r²SCAN+rVV10 gives the GaSnTe(0001) surface (R-3m) a specific surface energy of 0.1 J m⁻².